Calculated properties

Within DFT (PBEsol), the band of the antisymmetric As-Cl stretch of Cl bonded to As (one mode per cell) at the reacting site after the step AsCl3(g) → AsCl2* + Cl* (at the two atoms of one dimer (bare Si and bare Si)) on (2×1) Si(001) with Cl termination everywhere else (2.4 nm² per periodic cell) (remark: the product may have lower forms) is found to have a harmonic vibrational wavenumber ν̃ of 374 cm^-1.

Within ωB97X-D3(BJ), gaseous SbBr2⁻ (triplet, anion of: antimony dibromide) (remark: a ground state's spin is unsure) is found to have a harmonic normal-mode frequency no. 1 of 4 counted from the lowest of 31 cm^-1, a harmonic normal-mode frequency no. 2 of 4 counted from the lowest of 32 cm^-1, a harmonic normal-mode frequency no. 3 of 4 counted from the lowest of 153 cm^-1 and a harmonic normal-mode frequency no. 4 of 4 counted from the lowest of 153 cm^-1.

gaseous [CuBr]2 (name: copper monobromide dimer) was studied in ωB97X-D3(BJ), where its harmonic normal-mode frequency no. 1 of 6 counted from the lowest equals 68 cm^-1, its harmonic normal-mode frequency no. 2 of 6 counted from the lowest equals 136 cm^-1, its harmonic normal-mode frequency no. 3 of 6 counted from the lowest equals 149 cm^-1, its harmonic normal-mode frequency no. 4 of 6 counted from the lowest equals 189 cm^-1, its harmonic normal-mode frequency no. 5 of 6 counted from the lowest equals 252 cm^-1 and its harmonic normal-mode frequency no. 6 of 6 counted from the lowest equals 259 cm^-1.

Within rev-vdW-DF2, the band of the umbrella of CH3 bonded to N (4 modes per cell) at the reacting site after the step Hf(NEtMe)4 → Hf(NEtMe)3* + NEtMe* on clean (0001) surface of the β polymorph of Si3N4 (1.5 nm² per periodic cell) (remark: such values missed their lab check in r2SCAN+rVV10; the product may have lower forms) is found to have an intensity-weighted mean harmonic frequency of 1387 cm^-1.

A carbon dopant on an oxygen site in monoclinic ZrO2 (charge +3, at a 3-fold site of O, C1 symmetry, local vibrational mode: the 2nd highest of 2, mainly a stretch of O-C) was studied in r2SCAN meta-GGA (remark: its lab check passed, but had no case like this), where its ω_harm equals 953 cm^-1, its harmonic frequency with ¹³C substituted for ¹²C at the defect C atom equals 930 cm^-1 and its harmonic vibrational frequency with ¹⁸O substituted for ¹⁶O at an O site 1.40 Å from the defect C atom equals 938 cm^-1.

A nitrogen dopant on an oxygen site neighboring a nitrogen dopant on an oxygen site in cubic Cu2O in Pn-3m, No. 224 (charge -1, D2d symmetry, local vibrational mode: the highest of 3, 2-fold degenerate) was studied in RPBE at r2SCAN's lattice (remark: its lab check passed, but had no case like this), where its ω_harm equals 709 cm^-1.

The band of the bend of OH bonded to Si (the 3rd highest in wavenumber of 3 such; one mode per cell) at the reacting site after the step O-H* + Hf(NEtMe)4 → O-Hf(NEtMe)3* + HNEtMe on amorphous SiO2 with 4.1 OH per nm² (1.5 nm² cell) was studied in r2SCAN+rVV10 (remark: such values missed their lab check in r2SCAN+rVV10; one small patch, and a learned potential made the glass; the product may have lower forms), where its harmonic vibrational wavenumber ν̃ equals 1077 cm^-1.

The band of the Hf-O stretch of OH bonded to Hf (one mode per cell) at the reacting site before the step O-H* + WF6 → O-WF5* + HF on HfO2(-111) (monoclinic, hydroxylated, terminal OH 2.3/nm², bridging OH 2.3/nm²) (1.3 nm² per periodic cell) was studied in DFT (PBEsol) (remark: such values missed their lab check in r2SCAN+rVV10; less sure, as it couples to atoms that were held), where its harmonic vibrational wavenumber ν̃ equals 513 cm^-1.

The hydrogen interstitial neighboring a beryllium dopant on a gallium site in α-GaN (charge 0, C3v symmetry, local vibrational mode: the 3rd highest of 5, in a phonon gap) was studied in r2SCAN meta-GGA (remark: its lab check passed, but had no case like this), where its ω_harm equals 522 cm^-1, its ω_harm (defect H → D) equals 517 cm^-1 and its harmonic vibrational frequency with one ¹⁴N atom 1.01 Å from the defect's H replaced by ¹⁵N equals 515 cm^-1.

Within rev-vdW-DF2, the band of the O-H stretch of OH bonded to two In (one mode per cell) at the reacting site before the step O-H* + HfCl4 → O-HfCl3* + HCl on (111)-oriented bixbyite In2O3 with a hydroxylated surface (bridging OH: 3.4 nm⁻²) (1.8 nm² per periodic cell) (remark: such values missed their lab check in r2SCAN+rVV10) is found to have a harmonic vibrational wavenumber ν̃ of 3669 cm^-1.

The band of the O-H stretch of OH bonded to Mo and Zn (one mode per cell) at the reacting site after the step O-H* + MoO2Cl2 → O-MoO2Cl* + HCl on hydroxylated wurtzite ZnO(0001), with 5.6 bridging OH per nm² (1.1 nm² cell) was studied in r2SCAN+rVV10 (remark: such values missed their lab check in r2SCAN+rVV10; the slab has an unscreened polarization field; the product may have lower forms), where its harmonic vibrational wavenumber ν̃ equals 3740 cm^-1, its Morse-estimated fundamental ν01 equals 3552 cm^-1 and its harmonic wavenumber with deuterium substituted for hydrogen equals 2722 cm^-1.

C on Si's site next to Si on C's site in 4H-SiC in P63mc (4H polytype, charge 0, Cs symmetry, local vibrational mode: the highest of 4) was studied in r2SCAN meta-GGA (remark: may lie within the host's longitudinal optical band), where its ω_harm equals 981 cm^-1 and its harmonic frequency with the defect's ²⁸Si replaced by ³⁰Si equals 979 cm^-1.

Within ωB97X-D3(BJ), gaseous ZrBr3 (name: zirconium tribromide) is found to have a harmonic normal-mode frequency no. 1 of 6 counted from the lowest of 46 cm^-1, a harmonic normal-mode frequency no. 2 of 6 counted from the lowest of 56 cm^-1, a harmonic normal-mode frequency no. 3 of 6 counted from the lowest of 57 cm^-1, a harmonic normal-mode frequency no. 4 of 6 counted from the lowest of 230 cm^-1, a harmonic normal-mode frequency no. 5 of 6 counted from the lowest of 334 cm^-1 and a harmonic normal-mode frequency no. 6 of 6 counted from the lowest of 334 cm^-1.

The band of the bend of CH bonded to three C (mixed with the motion of the slab's own bonds; 8 modes per cell) at the reacting site before the step C-H* + SiMe3(NMe2) → C-SiMe3* + HNMe2 on diamond (111) face with all top-layer carbon atoms singly terminated by hydrogen (0.9 nm² per periodic cell) was studied in rev-vdW-DF2, where its intensity-weighted mean harmonic frequency equals 1223 cm^-1.

Within r2SCAN meta-GGA, Hf on Ga's site next to interstitial H in β-Ga2O3 in C2/m (charge 0, at a 6-fold site of Ga, Cs symmetry, local vibrational mode: the 3rd highest of 3) is found to have an ω_harm of 1148 cm^-1, a harmonic wavenumber for a supercell of 80 lattice sites with single-k-point sampling of 1147 cm^-1 and an ω_harm (defect H → D) of 844 cm^-1.

Within r2SCAN meta-GGA, the hydrogen interstitial neighboring a boron dopant on a germanium site in zinc blende SiGe in F-43m, No. 216 (an ordered alloy, charge 0, C3v symmetry, local vibrational mode: the 4th highest of 6, a bend or wag of H across its bonds to B and Si, 2-fold degenerate) is found to have an ω_harm of 463 cm^-1.